We ran optB88-vdW//rev-vdW-DF2 on the reaction Ir(Me-amd)(CO)2* → Ir(CO)2* + Me-amd* on Ir(111) precovered with 11.2 Al per nm² (1.61 nm² cell, Me-amd: N,N'-dimethylacetamidinate) (remark: the same calculation in rev-vdW-DF2 missed its lab check on clean surfaces' barriers; the surface itself rearranges; an adsorbed state may be short-lived; the search may have missed a lower arrangement of the layer) and found that its activation energy from the adsorbed reactant is 0.11 eV.
When CH₃C(CH)NH₂* → CH₃C(C)NH₂* + H* on Co/Si-terminated CoSi₂(110) is calculated with optB88-vdW//rev-vdW-DF2 (remark: the same calculation in rev-vdW-DF2 missed its lab check), the activation energy from the adsorbed reactant is 1.28 eV.
We ran r2SCAN+rVV10//rev-vdW-DF2 on the reaction Ru(C2H5)Cp(CO)2* → Ru(C2H5)Cp(CO)* + CO* on Ru(0001) precovered with 7.5 NH per nm² (1.59 nm² cell) (remark: the same calculation in rev-vdW-DF2 missed its lab check on clean surfaces' barriers; the layer has a lower arrangement that the search missed) and found that its activation energy from the adsorbed reactant is 0.07 eV, its TS energy vs. gas-phase reactant is -2.46 eV and its change in transition-state energy from the clean surface, with both energies relative to the gas is 0.71 eV.
When cyclo[CCHCHCHCH]* → cyclo[CCCHCHCH]* + H* on Al/Cu-terminated θ-CuAl₂(101) is calculated with rev-vdW-DF2 (remark: this method missed its lab check), the activation energy from the adsorbed reactant is 1.39 eV.